Computed values

- monoclinic ZrO2 (P21/c), vacancy of Zr, charge -3, spin 1/2, about C1 symmetry, nucleus: Zr with 7 O at 2.07 to 2.25 Å, 3.2 Å from the atom with the most spin: hybrid DFT (HSE06) (remark: this charge is never the stable one; the isotropic part is numerically unsure by about 3 MHz; the isotropic part lacks core polarization) A(⁹¹Zr) principal value (smallest in magnitude) 1.98 MHz, intermediate-magnitude principal value of the ⁹¹Zr hyperfine tensor 2.14 MHz, largest-magnitude principal value of the ⁹¹Zr hyperfine tensor 2.26 MHz
- zircon (ZrSiO4), oxygen vacancy, charge -1, spin 1/2, about Cs symmetry, nucleus: Zr with 7 O at 2.21 to 2.37 Å, with the most spin: hybrid DFT (HSE06) (remark: hardly checked against measurements for such a metal; much of the isotropic part may be the PAW potential's error; the isotropic part is numerically unsure by about 3 MHz; the orbital term is left out, and may be large; the isotropic part lacks core polarization) A(⁹¹Zr) principal value (smallest in magnitude) 113 MHz, intermediate-magnitude principal value of the ⁹¹Zr hyperfine tensor 114 MHz, largest-magnitude principal value of the ⁹¹Zr hyperfine tensor 184 MHz